an isolated pair of neutral N and Ag atoms, lowest electronic state found by scalar-relativistic r2SCAN -> ΔE from the lowest to the next-lowest electronic configuration found at R = 1.4 Å 0.92 eV
pair of neutral Ba and Hg atoms in vacuum, energetically lowest electronic state obtained by scalar-relativistic r2SCAN -> ΔE from the lowest to the next-lowest electronic configuration found at R = 0.4 Å 0.08 eV, ΔE from the lowest to the next-lowest electronic configuration found at R = 0.6 Å 0.17 eV, ΔE from the lowest to the next-lowest electronic configuration found at R = 0.7 Å 0.56 eV, ΔE from the lowest to the next-lowest electronic configuration found at R = 0.8 Å 0.06 eV, ΔE from the lowest to the next-lowest electronic configuration found at R = 0.9 Å 0.07 eV, ΔE from the lowest to the next-lowest electronic configuration found at R = 1 Å 0.48 eV
pair of neutral Ca and Cu atoms in vacuum, energetically lowest electronic state obtained by scalar-relativistic r2SCAN -> ΔE from the lowest to the next-lowest electronic configuration found at R = 1.2 Å 0.49 eV, ΔE from the lowest to the next-lowest electronic configuration found at R = 1.3 Å 0.34 eV, ΔE from the lowest to the next-lowest electronic configuration found at R = 1.4 Å 0.19 eV, ΔE from the lowest to the next-lowest electronic configuration found at R = 1.5 Å 0.03 eV, ΔE from the lowest to the next-lowest electronic configuration found at R = 1.6 Å 0.13 eV, ΔE from the lowest to the next-lowest electronic configuration found at R = 1.8 Å 0.45 eV
an isolated pair of neutral He and Hg atoms, lowest electronic state found by scalar-relativistic r2SCAN -> ΔE from the lowest to the next-lowest electronic configuration found at R = 0.1 Å 0.28 eV, ΔE from the lowest to the next-lowest electronic configuration found at R = 0.125 Å 0.35 eV, ΔE from the lowest to the next-lowest electronic configuration found at R = 0.15 Å 0.43 eV, ΔE from the lowest to the next-lowest electronic configuration found at R = 0.2 Å 0.51 eV, ΔE from the lowest to the next-lowest electronic configuration found at R = 0.25 Å 0.58 eV, ΔE from the lowest to the next-lowest electronic configuration found at R = 0.3 Å 0.42 eV
pair of neutral Fe and Hg atoms in vacuum, energetically lowest electronic state obtained by scalar-relativistic r2SCAN -> ΔE from the lowest to the next-lowest electronic configuration found at R = 1.1 Å 0.30 eV, ΔE from the lowest to the next-lowest electronic configuration found at R = 1.2 Å 0.46 eV, ΔE from the lowest to the next-lowest electronic configuration found at R = 1.3 Å 0.25 eV, ΔE from the lowest to the next-lowest electronic configuration found at R = 1.4 Å 0.01 eV, ΔE from the lowest to the next-lowest electronic configuration found at R = 1.5 Å 0.01 eV, ΔE from the lowest to the next-lowest electronic configuration found at R = 1.6 Å 0.04 eV
pair of neutral F and Hf atoms in vacuum, energetically lowest electronic state obtained by scalar-relativistic r2SCAN -> ΔE from the lowest to the next-lowest electronic configuration found at R = 1.1 Å 0.71 eV, ΔE from the lowest to the next-lowest electronic configuration found at R = 1.2 Å 0.97 eV, ΔE from the lowest to the next-lowest electronic configuration found at R = 1.6 Å 0.94 eV
pair of neutral Sn and I atoms in vacuum, energetically lowest electronic state obtained by scalar-relativistic r2SCAN -> ΔE from the lowest to the next-lowest electronic configuration found at R = 1 Å 0.79 eV
pair of neutral Zn and La atoms in vacuum, energetically lowest electronic state obtained by scalar-relativistic r2SCAN -> ΔE from the lowest to the next-lowest electronic configuration found at R = 2.6 Å 0.39 eV
pair of neutral P and Zr atoms in vacuum, energetically lowest electronic state obtained by scalar-relativistic r2SCAN -> ΔE from the lowest to the next-lowest electronic configuration found at R = 1 Å 0.09 eV, ΔE from the lowest to the next-lowest electronic configuration found at R = 1.2 Å 0.89 eV, ΔE from the lowest to the next-lowest electronic configuration found at R = 1.3 Å 0.09 eV, ΔE from the lowest to the next-lowest electronic configuration found at R = 1.4 Å 0.21 eV, ΔE from the lowest to the next-lowest electronic configuration found at R = 1.5 Å 0.06 eV, ΔE from the lowest to the next-lowest electronic configuration found at R = 1.6 Å 0.18 eV
pair of neutral Mg and Pb atoms in vacuum, energetically lowest electronic state obtained by scalar-relativistic r2SCAN -> ΔE from the lowest to the next-lowest electronic configuration found at R = 0.8 Å 0.56 eV, ΔE from the lowest to the next-lowest electronic configuration found at R = 0.9 Å 0.07 eV, ΔE from the lowest to the next-lowest electronic configuration found at R = 1 Å 0.59 eV, ΔE from the lowest to the next-lowest electronic configuration found at R = 1.1 Å 0.30 eV, ΔE from the lowest to the next-lowest electronic configuration found at R = 1.2 Å 0.06 eV, ΔE from the lowest to the next-lowest electronic configuration found at R = 1.3 Å 0.12 eV
pair of neutral Zr and Nb atoms in vacuum, energetically lowest electronic state obtained by scalar-relativistic r2SCAN -> ΔE from the lowest to the next-lowest electronic configuration found at R = 1.8 Å 0.48 eV, ΔE from the lowest to the next-lowest electronic configuration found at R = 2 Å 0.42 eV
pair of neutral Cr and Se atoms in vacuum, energetically lowest electronic state obtained by scalar-relativistic r2SCAN -> ΔE from the lowest to the next-lowest electronic configuration found at R = 1.8 Å 0.87 eV
pair of neutral Si and La atoms in vacuum, energetically lowest electronic state obtained by scalar-relativistic r2SCAN -> ΔE from the lowest to the next-lowest electronic configuration found at R = 0.25 Å 0.55 eV, ΔE from the lowest to the next-lowest electronic configuration found at R = 0.3 Å 0.42 eV, ΔE from the lowest to the next-lowest electronic configuration found at R = 0.35 Å 0.40 eV, ΔE from the lowest to the next-lowest electronic configuration found at R = 0.4 Å 0.36 eV, ΔE from the lowest to the next-lowest electronic configuration found at R = 0.45 Å 0.20 eV, ΔE from the lowest to the next-lowest electronic configuration found at R = 0.6 Å 0.72 eV
pair of neutral Cr and Xe atoms in vacuum, energetically lowest electronic state obtained by scalar-relativistic r2SCAN -> ΔE from the lowest to the next-lowest electronic configuration found at R = 0.5 Å 0.40 eV, ΔE from the lowest to the next-lowest electronic configuration found at R = 0.6 Å 0.59 eV, ΔE from the lowest to the next-lowest electronic configuration found at R = 0.7 Å 0.34 eV, ΔE from the lowest to the next-lowest electronic configuration found at R = 1 Å 0.25 eV, ΔE from the lowest to the next-lowest electronic configuration found at R = 1.1 Å 0.22 eV, ΔE from the lowest to the next-lowest electronic configuration found at R = 1.2 Å 0.68 eV
pair of neutral Ga and Ge atoms in vacuum, energetically lowest electronic state obtained by scalar-relativistic r2SCAN -> ΔE from the lowest to the next-lowest electronic configuration found at R = 0.25 Å 0.02 eV, ΔE from the lowest to the next-lowest electronic configuration found at R = 0.3 Å 0.63 eV, ΔE from the lowest to the next-lowest electronic configuration found at R = 0.35 Å 0.89 eV, ΔE from the lowest to the next-lowest electronic configuration found at R = 0.45 Å 0.96 eV, ΔE from the lowest to the next-lowest electronic configuration found at R = 0.9 Å 0.66 eV, ΔE from the lowest to the next-lowest electronic configuration found at R = 1 Å 0.01 eV
pair of neutral Si and Bi atoms in vacuum, energetically lowest electronic state obtained by scalar-relativistic r2SCAN -> ΔE from the lowest to the next-lowest electronic configuration found at R = 0.25 Å 0.80 eV, ΔE from the lowest to the next-lowest electronic configuration found at R = 0.3 Å 0.50 eV, ΔE from the lowest to the next-lowest electronic configuration found at R = 0.35 Å 0.84 eV, ΔE from the lowest to the next-lowest electronic configuration found at R = 0.4 Å 0.63 eV, ΔE from the lowest to the next-lowest electronic configuration found at R = 0.45 Å 0.04 eV, ΔE from the lowest to the next-lowest electronic configuration found at R = 0.5 Å 0.20 eV
an isolated pair of neutral Ba and Hf atoms, lowest electronic state found by scalar-relativistic r2SCAN -> ΔE from the lowest to the next-lowest electronic configuration found at R = 0.6 Å 0.86 eV, ΔE from the lowest to the next-lowest electronic configuration found at R = 0.7 Å 0.07 eV, ΔE from the lowest to the next-lowest electronic configuration found at R = 0.8 Å 0.86 eV, ΔE from the lowest to the next-lowest electronic configuration found at R = 0.9 Å 0.87 eV, ΔE from the lowest to the next-lowest electronic configuration found at R = 1 Å 0.86 eV, ΔE from the lowest to the next-lowest electronic configuration found at R = 1.1 Å 0.84 eV
pair of neutral Ar and Re atoms in vacuum, energetically lowest electronic state obtained by scalar-relativistic r2SCAN -> ΔE from the lowest to the next-lowest electronic configuration found at R = 2 Å 0.50 eV, ΔE from the lowest to the next-lowest electronic configuration found at R = 2.2 Å 0.84 eV, ΔE from the lowest to the next-lowest electronic configuration found at R = 2.4 Å 0.87 eV, ΔE from the lowest to the next-lowest electronic configuration found at R = 2.6 Å 0.93 eV
pair of neutral P and Xe atoms in vacuum, energetically lowest electronic state obtained by scalar-relativistic r2SCAN -> ΔE from the lowest to the next-lowest electronic configuration found at R = 0.25 Å 0.03 eV, ΔE from the lowest to the next-lowest electronic configuration found at R = 0.3 Å 0.92 eV, ΔE from the lowest to the next-lowest electronic configuration found at R = 0.35 Å 0.15 eV, ΔE from the lowest to the next-lowest electronic configuration found at R = 0.4 Å 0.54 eV, ΔE from the lowest to the next-lowest electronic configuration found at R = 0.45 Å 0.68 eV, ΔE from the lowest to the next-lowest electronic configuration found at R = 0.5 Å 0.38 eV
an isolated pair of neutral Ne and Zr atoms, lowest electronic state found by scalar-relativistic r2SCAN -> ΔE from the lowest to the next-lowest electronic configuration found at R = 1.2 Å 0.78 eV, ΔE from the lowest to the next-lowest electronic configuration found at R = 1.3 Å 0.79 eV, ΔE from the lowest to the next-lowest electronic configuration found at R = 1.4 Å 0.55 eV, ΔE from the lowest to the next-lowest electronic configuration found at R = 1.5 Å 0.20 eV, ΔE from the lowest to the next-lowest electronic configuration found at R = 1.6 Å 0.14 eV, ΔE from the lowest to the next-lowest electronic configuration found at R = 1.8 Å 0.16 eV
pair of neutral Mn and Ni atoms in vacuum, energetically lowest electronic state obtained by scalar-relativistic r2SCAN -> ΔE from the lowest to the next-lowest electronic configuration found at R = 1 Å 0.04 eV, ΔE from the lowest to the next-lowest electronic configuration found at R = 1.1 Å 0.09 eV, ΔE from the lowest to the next-lowest electronic configuration found at R = 1.2 Å 0.28 eV, ΔE from the lowest to the next-lowest electronic configuration found at R = 1.3 Å 0.19 eV, ΔE from the lowest to the next-lowest electronic configuration found at R = 1.4 Å 0.64 eV, ΔE from the lowest to the next-lowest electronic configuration found at R = 1.8 Å 0.92 eV
an isolated pair of neutral As and Ir atoms, lowest electronic state found by scalar-relativistic r2SCAN -> ΔE from the lowest to the next-lowest electronic configuration found at R = 1.2 Å 0.66 eV, ΔE from the lowest to the next-lowest electronic configuration found at R = 1.8 Å 0.96 eV, ΔE from the lowest to the next-lowest electronic configuration found at R = 2 Å 0.40 eV
pair of neutral Fe and Rh atoms in vacuum, energetically lowest electronic state obtained by scalar-relativistic r2SCAN -> ΔE from the lowest to the next-lowest electronic configuration found at R = 1.8 Å 0.53 eV, ΔE from the lowest to the next-lowest electronic configuration found at R = 2 Å 0.57 eV
pair of neutral Mo and Ru atoms in vacuum, energetically lowest electronic state obtained by scalar-relativistic r2SCAN -> ΔE from the lowest to the next-lowest electronic configuration found at R = 1.4 Å 0.29 eV, ΔE from the lowest to the next-lowest electronic configuration found at R = 1.5 Å 0.53 eV, ΔE from the lowest to the next-lowest electronic configuration found at R = 1.6 Å 0.66 eV, ΔE from the lowest to the next-lowest electronic configuration found at R = 1.8 Å 0.65 eV, ΔE from the lowest to the next-lowest electronic configuration found at R = 2 Å 0.56 eV
an isolated pair of neutral Ca and Pb atoms, lowest electronic state found by scalar-relativistic r2SCAN -> ΔE from the lowest to the next-lowest electronic configuration found at R = 0.45 Å 0.99 eV, ΔE from the lowest to the next-lowest electronic configuration found at R = 0.6 Å 0.03 eV, ΔE from the lowest to the next-lowest electronic configuration found at R = 0.8 Å 0.77 eV, ΔE from the lowest to the next-lowest electronic configuration found at R = 0.9 Å 0.40 eV, ΔE from the lowest to the next-lowest electronic configuration found at R = 1.1 Å 0.11 eV, ΔE from the lowest to the next-lowest electronic configuration found at R = 1.2 Å 0.43 eV
single gas-phase pair of neutral N atoms, energetically lowest electronic state obtained by scalar-relativistic r2SCAN -> ΔE from the lowest to the next-lowest electronic configuration found at R = 0.3 Å 0.14 eV, ΔE from the lowest to the next-lowest electronic configuration found at R = 0.35 Å 0.26 eV, ΔE from the lowest to the next-lowest electronic configuration found at R = 0.4 Å 0.96 eV
an isolated pair of neutral V and Ag atoms, lowest electronic state found by scalar-relativistic r2SCAN -> ΔE from the lowest to the next-lowest electronic configuration found at R = 1.5 Å 0.33 eV, ΔE from the lowest to the next-lowest electronic configuration found at R = 1.6 Å 0.22 eV, ΔE from the lowest to the next-lowest electronic configuration found at R = 1.8 Å 0.07 eV, ΔE from the lowest to the next-lowest electronic configuration found at R = 2 Å 0.05 eV, ΔE from the lowest to the next-lowest electronic configuration found at R = 2.2 Å 0.10 eV, ΔE from the lowest to the next-lowest electronic configuration found at R = 2.4 Å 0.11 eV
pair of neutral Ti and Cs atoms in vacuum, energetically lowest electronic state obtained by scalar-relativistic r2SCAN -> ΔE from the lowest to the next-lowest electronic configuration found at R = 1.5 Å 0.04 eV, ΔE from the lowest to the next-lowest electronic configuration found at R = 1.6 Å 0.24 eV, ΔE from the lowest to the next-lowest electronic configuration found at R = 1.8 Å 0.43 eV, ΔE from the lowest to the next-lowest electronic configuration found at R = 2 Å 0.43 eV, ΔE from the lowest to the next-lowest electronic configuration found at R = 2.2 Å 0.20 eV, ΔE from the lowest to the next-lowest electronic configuration found at R = 2.4 Å 0.11 eV
pair of neutral Ba and Bi atoms in vacuum, energetically lowest electronic state obtained by scalar-relativistic r2SCAN -> ΔE from the lowest to the next-lowest electronic configuration found at R = 0.4 Å 0.02 eV, ΔE from the lowest to the next-lowest electronic configuration found at R = 0.45 Å 0.21 eV, ΔE from the lowest to the next-lowest electronic configuration found at R = 0.5 Å 0.10 eV, ΔE from the lowest to the next-lowest electronic configuration found at R = 0.8 Å 0.31 eV, ΔE from the lowest to the next-lowest electronic configuration found at R = 0.9 Å 0.25 eV, ΔE from the lowest to the next-lowest electronic configuration found at R = 1 Å 0.83 eV
an isolated pair of neutral Cl and Re atoms, lowest electronic state found by scalar-relativistic r2SCAN -> ΔE from the lowest to the next-lowest electronic configuration found at R = 2 Å 0.45 eV
pair of neutral Ge and Ru atoms in vacuum, energetically lowest electronic state obtained by scalar-relativistic r2SCAN -> ΔE from the lowest to the next-lowest electronic configuration found at R = 1.6 Å 0.26 eV, ΔE from the lowest to the next-lowest electronic configuration found at R = 1.8 Å 0.77 eV, ΔE from the lowest to the next-lowest electronic configuration found at R = 2 Å 0.35 eV
an isolated pair of neutral Al and Y atoms, lowest electronic state found by scalar-relativistic r2SCAN -> ΔE from the lowest to the next-lowest electronic configuration found at R = 0.5 Å 0.67 eV, ΔE from the lowest to the next-lowest electronic configuration found at R = 0.6 Å 0.95 eV, ΔE from the lowest to the next-lowest electronic configuration found at R = 0.7 Å 0.99 eV, ΔE from the lowest to the next-lowest electronic configuration found at R = 0.8 Å 0.26 eV, ΔE from the lowest to the next-lowest electronic configuration found at R = 0.9 Å 0.75 eV, ΔE from the lowest to the next-lowest electronic configuration found at R = 1.1 Å 0.48 eV